Calculated properties

## GeMg (P4/mmm, #123)
r2SCAN, from the optical spectrum results
Drude plasma frequency: 10.13 eV